Crystal; Symmetry; System; Theory; Remark; Result
theta-aluminium oxide; -; H_{i}–Ga_{Al} complex, charge 0, spin 1/2, on the Al site with 4 O at a mean 1.77 Å, about C1 symmetry, nucleus: H with 1 O at 1.49 Å, part of the defect and with the most spin; HSE06; this charge is never the stable one; "¹H Fermi contact coupling 886 MHz; electron–nuclear dipolar coupling A_dip of ¹H (A∥ = A_iso + 2A_dip) 8.21 MHz; net spin within the atom's Voronoi cell 0.514 electrons; atomic s spin population ρs (PAW sphere) 0.230 electrons; p contribution to the site's PAW-sphere spin magnetisation 0.008 electrons"
monoclinic ZrO2; P21/c; Si on Zr's site next to interstitial H, charge 0, spin 1/2, about C1 symmetry, nucleus: H with 1 O at 1.00 Å, part of the defect, 1.93 Å from the atom with the most spin; r2SCAN on HSE06 geometries; this charge is never the stable one; "¹H Fermi contact coupling 3.87 MHz; electron–nuclear dipolar coupling A_dip of ¹H (A∥ = A_iso + 2A_dip) 36.7 MHz; net spin within the atom's Voronoi cell 0.224 electrons"
hexagonal boron nitride; -; H_{i}–N_{B} complex, at the measured lattice, charge -2, spin 1/2, about C1 symmetry, nucleus: H with 1 N at 1.05 Å, part of the defect, 2.74 Å from the atom with the most spin; HSE06; -; "¹H Fermi contact coupling -1.97 MHz; electron–nuclear dipolar coupling A_dip of ¹H (A∥ = A_iso + 2A_dip) 7.68 MHz; net spin within the atom's Voronoi cell 0.019 electrons; atomic s spin population ρs (PAW sphere) -0.001 electrons; p contribution to the site's PAW-sphere spin magnetisation 0.001 electrons"
zircon-type hafnium orthosilicate; -; H_{i}–Y_{Hf} complex, charge +1, spin 1/2, about C1 symmetry, nucleus: H with 1 O at 0.99 Å and 1 Y at 2.62 Å, part of the defect, 2.61 Å from the atom with the most spin; DD-PBE0 on HSE06 geometries; -; "¹H Fermi contact coupling 0.08 MHz; electron–nuclear dipolar coupling A_dip of ¹H (A∥ = A_iso + 2A_dip) 2.90 MHz; net spin within the atom's Voronoi cell 0.001 electrons"